First-principles data

[r²SCAN+rVV10//rev-vdW-DF2] dissociation of adsorbed MoOBr3 into adsorbed MoOBr2 and Br on Mo(110) (remark: the same calculation in rev-vdW-DF2 missed its lab check; further bonds break past the saddle): activation barrier from the adsorbed reactant = 0.13 eV
[RPBE//rev-vdW-DF2] the reaction Rh(hfac)* → Rh* + hfac* on Rh(211), hfac: hexafluoroacetylacetonate (remark: the barrier may be too low, as DFT didn't follow the whole path; the saddle is mainly another motion than the bond's breaking): activation barrier from the adsorbed reactant = 0.58 eV
[r²SCAN+rVV10//rev-vdW-DF2] TaN(10-11) surface reaction Ta(CH3)2Cl* → Ta(CH3)2* + Cl* (ε phase, N-terminated slab) (remark: the same calculation in rev-vdW-DF2 missed its lab check): activation barrier from the adsorbed reactant = 0.20 eV
[rev-vdW-DF2] reaction SiC* → C* + Si* on Si-terminated NiSi2(111) (remark: this method missed its lab check; the surface itself rearranges): activation barrier from the adsorbed reactant = 0.91 eV
[r²SCAN+rVV10//rev-vdW-DF2] the reaction WO2Br* → WO2* + Br* on W(110) (remark: the same calculation in rev-vdW-DF2 missed its lab check; an earlier saddle may be higher): activation barrier from the adsorbed reactant = 0.32 eV
[optB88-vdW//rev-vdW-DF2] HCO_ads → CH_ads + O_ads on silicon-terminated CoSi2(111) (remark: the same calculation in rev-vdW-DF2 missed its lab check): activation barrier from the adsorbed reactant = 0.96 eV
[RPBE//rev-vdW-DF2] the reaction O2* → 2 O* on Ir(111) precovered with 1.2 (MeCp) per nm², 1.61 nm² cell: activation barrier from the adsorbed reactant = 0.11 eV, reverse activation barrier from the separately adsorbed products = 2.12 eV
[r²SCAN+rVV10//rev-vdW-DF2] the reaction Al(CH3)3Cl* → Al(CH3)2Cl* + CH3* on Al-terminated RuAl(100) (remark: the same calculation in rev-vdW-DF2 missed its lab check; an adsorbate has partly split; only an estimate, as no saddle converged): activation barrier from the adsorbed reactant = 0.50 eV
[RPBE//rev-vdW-DF2] cleavage of adsorbed SiH2F into adsorbed SiH2 and one F adatom on the Si-terminated (021) face of TiSi2 in the C49 structure (lattice constants ordered a < c < b): activation barrier from the adsorbed reactant = 0.87 eV
[optB88-vdW//rev-vdW-DF2] elementary step AlH2Cl* → AlH2* + Cl* at the Al/Ir-terminated (110) surface of IrAl (remark: the same calculation in rev-vdW-DF2 missed its lab check; a bond is so stretched that an adsorbate may be little more than its pieces; the top lies below the separated reactants or products): activation barrier from the adsorbed reactant = 0.78 eV
[optB88-vdW//rev-vdW-DF2] SiH2N(C(CH3)(NCH3))(CH3)(a) fragmentation to SiHN(C(CH3)(NCH3))(CH3)(a) + H(a) on (011)-oriented IrSi with a terminating layer of Si (axes chosen so that b < a < c) (remark: the same calculation in rev-vdW-DF2 missed its lab check; the saddle has no imaginary mode on a rigid slab; the barrier may be too low, as DFT didn't follow the whole path): activation barrier from the adsorbed reactant = 0.31 eV
[optB88-vdW//rev-vdW-DF2] the reaction Al(N(CH3)2)3I* → Al(N(CH3)2)2I* + N(CH3)2* on Al/Sc-terminated Al3Sc(111) (remark: the same calculation in rev-vdW-DF2 missed its lab check): activation barrier from the adsorbed reactant = 0.72 eV
[r²SCAN+rVV10//rev-vdW-DF2] step with initial state CN* and final state C* + N* on Co (0001) (remark: the same calculation in rev-vdW-DF2 missed its lab check): activation barrier from the adsorbed reactant = 2.40 eV
[r²SCAN+rVV10//rev-vdW-DF2] cleavage of adsorbed cyclo[CH(SiCl3)CHCHCHCH] into adsorbed cyclopentadienyl and adsorbed SiCl3 on the Si-terminated TaSi2(10-12) surface (remark: the same calculation in rev-vdW-DF2 missed its lab check): activation barrier from the adsorbed reactant = 1.77 eV, energy of the transition state relative to the gas-phase reactant = 0.29 eV
[r²SCAN+rVV10//rev-vdW-DF2] reaction Al(iPr-amd)I2* → Al(iPr-amd)I* + I* on Al-terminated θ-CuAl2(001), iPr-amd: N,N'-diisopropylacetamidinate (remark: the same calculation in rev-vdW-DF2 missed its lab check): activation barrier from the adsorbed reactant = 0.14 eV, energy of the transition state relative to the gas-phase reactant = -1.36 eV
[r²SCAN+rVV10//rev-vdW-DF2] the reaction BN(C(CH3)(NCH(CH3)2))(CH(CH3)2)* → iPr-amd* + B* on Cu(111), iPr-amd: N,N'-diisopropylacetamidinate (remark: the same calculation in rev-vdW-DF2 missed its lab check): activation barrier from the adsorbed reactant = 2.02 eV
[RPBE//rev-vdW-DF2] transfer of one chlorine atom from adsorbed MoO2(NH2)Cl2 to the Mo/N-terminated β-Mo2N(001) surface to leave adsorbed MoO2(NH2)Cl: activation barrier from the adsorbed reactant = 0.07 eV
[optB88-vdW//rev-vdW-DF2] SiI2* → SiI* + I* step on ruthenium/silicon-terminated CsCl-type RuSi(110) (remark: the same calculation in rev-vdW-DF2 missed its lab check): activation barrier from the adsorbed reactant = 0.06 eV, energy of the transition state relative to the gas-phase reactant = -2.59 eV
[optB88-vdW//rev-vdW-DF2] reaction cyclo[CH(SiH)CHCHCHCH]* → (Cp)* + SiH* on Co/Si-terminated CoSi(100) (remark: the same calculation in rev-vdW-DF2 missed its lab check): activation barrier from the adsorbed reactant = 0.69 eV
[r²SCAN+rVV10//rev-vdW-DF2] dissociation of adsorbed RuOF3 into adsorbed RuOF2 and F on Ru(0001) (remark: the same calculation in rev-vdW-DF2 missed its lab check): activation barrier from the adsorbed reactant = 0.49 eV
[optB88-vdW//rev-vdW-DF2] cleavage of adsorbed cyclo[CH(SiI3)CHCHCHCH] into adsorbed cyclopentadienyl and adsorbed SiI3 on the Si-terminated Mo3Si(110) surface (remark: the same calculation in rev-vdW-DF2 missed its lab check): activation barrier from the adsorbed reactant = 0.43 eV, energy of the transition state relative to the gas-phase reactant = -1.94 eV
[r²SCAN+rVV10//rev-vdW-DF2] dissociation of adsorbed CO2 into adsorbed CO and O on Pt(111) (remark: the same calculation in rev-vdW-DF2 missed its lab check): activation barrier from the adsorbed reactant = 0.97 eV, energy of the transition state relative to the gas-phase reactant = 0.71 eV
[r²SCAN+rVV10//rev-vdW-DF2] AlH(CH3O)_ads → Al(CH3O)_ads + H_ads on aluminum-terminated Al3Ta(110) (remark: the same calculation in rev-vdW-DF2 missed its lab check; the saddle is mainly another motion than the bond's breaking; the top lies below the separated reactants or products): activation barrier from the adsorbed reactant = 0.88 eV
[r²SCAN+rVV10//rev-vdW-DF2] reaction SiC* → C* + Si* on Al-terminated γ-TiAl(110) (remark: the same calculation in rev-vdW-DF2 missed its lab check; the slab's lower magnetic state isn't used): activation barrier from the adsorbed reactant = 0.74 eV